First-principles data

1. zb-Ga0.75Sc0.25N:O (6.25% of anion sites) with compensating cation vacancies (2.08% of cation sites), no applied stress, one SQS realization with cell contents Ga35Sc12N45O3: PBEsol (remark: not checked against measurements) relative energy with respect to the wurtzite phase 45.4 meV per formula unit
2. amorphous InGaZnO4, Ga atom (neighbours O at 1.82, 1.85, 1.89 and 1.95 Å; nearest metal Ga at 3.03 Å; 2.82 Å from the defect) at interstitial H (charge 0; as H on metal; nearest metals Zn at 1.7 Å, Ga at 2.2 Å, Zn at 2.8 Å, Ga at 2.8 Å and Ga at 3.0 Å): r2SCAN (remark: a learned potential made the glass; this form is never the stable one in HSE06) s contribution to the local spin moment in the PAW sphere -0.003 electrons, p-orbital spin population in the atom's PAW sphere -0.003 electrons, d contribution to the atomic spin moment inside the PAW sphere 0.002 electrons
3. the reaction N2H4* → 2 NH2* on Mo(110) precovered with 1.7 PhEt per nm², 1.75 nm² cell, PhEt: ethylbenzene: optB88-vdW//rev-vdW-DF2 (remark: the same calculation in rev-vdW-DF2 missed its lab check on clean surfaces' barriers; the search may have missed a lower arrangement of the layer; the clean surface's cell may differ in width) coverage-induced shift of the transition-state energy from its clean-surface value, both relative to the gas phase 0.44 eV
4. interstitial O in amorphous In-Ga-Zn oxide (In:Ga:Zn = 1:4:1), at a site where it rests at charge 0 as a peroxide ion, with O bonded to Ga at 1.95 Å, Ga at 2.09 Å, and O bonded to Ga at 1.92 Å, Ga at 1.96 Å: DD-PBE0 (remark: a learned potential made the glass; not checked against measurements, and a related check on crystals missed; one site in one model) (0/2-) defect level below the bottom of the conduction band 2.00 eV, (0/2-) defect level above the top of the valence band 1.91 eV